Calculated properties

A neutral vacant Rh site (VRh) in RhCuAl₄ (#97) (24 atoms per supercell) was studied in PBE, where its density of states within about 0.4 eV of the Fermi level equals 0.416 states/eV per atom.
HfZrTi₂O₈ (#44) was studied in HSE06, where its calculated band gap equals 3.88 eV.
Within SevenNet-l3i5 (machine-learned potential), Sn₃GeSi₂N₈ (#6) is found to have an energy of formation of -0.16 eV/atom.
Within PBE+D3(BJ), a sheet of Janus PtSSe (P3m1) (5 layers) is found to have a mean distance to the nearest neighbour of 2.448 Å, a height between the outermost atoms of 21.58 Å and a mean spacing of the layers of 4.764 Å.
Within HSE06@PBE, a (11-20)-oriented Cs₂PdC₂ surface (#164) (thickness t = 8.6 Å) is found to have a calculated smallest direct gap of 2.268 eV.
a (001)-oriented Mg₂ZnSi₂ surface (#13) (thickness t = 10.0 Å) was studied in PBE+D4, where its work function equals 3.64 eV.
Within HSE03, a (10-10)-oriented AgLiCl₂ surface (#166) (thickness t = 6.4 Å) is found to have a calculated smallest direct gap of 2.437 eV.
Within LDA, C49-TiSi₂ is found to have a density of states within about 0.2 eV of the Fermi level of 0.255 states/eV per atom.